Calculated properties

Q: What does vdW-DF give for MgCdSSe (R3m) (+2.4% uniaxial strain along [0001])?
A: The energy relative to the unstrained cell is 3.034 meV/atom and the uniaxial stress, positive in tension is 1.469 GPa.

Task: estimate the PET-OMat-S (machine-learned potential) result for tetragonal NbMoNi4Al2 (#123) (+3% shear strain between [001] and [100]).
Answer: energy relative to the unstrained cell 2.801 meV/atom and shear stress 2.288 GPa

Task: estimate the PET-OMat-S+D3(BJ) (machine-learned potential) result for monoclinic Al7GaN4P4 (#6) (+1.5% shear strain between [010] and [001]).
Answer: energy relative to the unstrained cell 0.620 meV/atom and shear stress 0.883 GPa

Task: estimate the PET-OMat-S (machine-learned potential) result for tetragonal W3MoO12 (#75) (-3% biaxial strain in the (100) plane, other dimensions held).
Answer: energy relative to the unstrained cell 21.95 meV/atom and mean in-plane stress, positive in tension -9.395 GPa

Task: estimate the GGA-PBE result for trigonal Rb2PdC2 (#164) (+0.75% biaxial strain in the (0001) plane).
Answer: energy relative to the unstrained cell 0.331 meV/atom and mean in-plane stress, positive in tension 0.342 GPa

Q: What does GGA-PBE give for orthorhombic In3GaAsSb3 (#25) (+5.4% shear strain between [100] and [010])?
A: The energy relative to the unstrained cell is 4.417 meV/atom and the shear stress is 0.813 GPa.

Q: What does MACE-MPA-0 (machine-learned potential) give for orthorhombic CrZn3As2Cl2 (#35) (+2.25% shear strain between [010] and [001])?
A: The energy relative to the unstrained cell is 0.859 meV/atom and the shear stress is 0.575 GPa.

Q: What does GGA-PBEsol give for wurtzite InN (P63mc) (+1% biaxial strain in the (11-20) plane)?
A: The energy relative to the unstrained cell is 1.954 meV/atom and the mean in-plane stress, positive in tension is 2.182 GPa.